Calculations on WRuSi (space group P-62m, No. 189) with PET-OMat-S (machine-learned potential) yield a lowest zone-center optical phonon frequency (negative if imaginary) of 88.66 cm⁻¹.
With EAM (force field), we obtain for W (space group Im-3m) a polycrystalline longitudinal elastic wave velocity vl of 5.194 km s⁻¹, a transverse wave speed cT in a polycrystalline solid of 2.869 km s⁻¹ and a Debye characteristic temperature from elastic data of 378.9 K. When it is measured, the longitudinal speed of sound is 5180 m/s, or 5.18 km/s (298 K, annealed), the transverse speed of sound is 2887 m/s (293 K, annealed) and the Debye temperature is 400 K (bcc).
With r2SCAN meta-GGA, we obtain for Ti2InN (space group P63/mmc) (+3% uniaxial strain along [0001]) a cell volume per atom of 15 Å³/atom.
Calculations on NiAs-type BeTe (space group P63/mmc) with GGA-PBE yield a DOS near EF (about ±0.2 eV) of 0.117 states/eV per atom and an E − EWZ of 409.1 meV atom⁻¹.
With HSEsol, we obtain for a two-dimensional crystal of ordered InTe0.5Se0.5 (remark: doubtful) an IP of 5.9 eV.
With MACE-MPA-0 (machine-learned potential), we obtain for RuPdNi2Ge4 (space group Pm) a cell volume per atom of 15 Å³/atom.
With DFT-LDA, we obtain for GeZrS3O (space group Amm2, No. 38) a DOS near EF (about ±0.2 eV) of 0.263 states/eV per atom.
Calculations on a two-dimensional crystal of ordered ZrSe1.5Te0.5 (keeping the Mo2Se3Te lattice) with GGA-PBE (remark: doubtful) yield an E_vac − EF of 4.8 eV.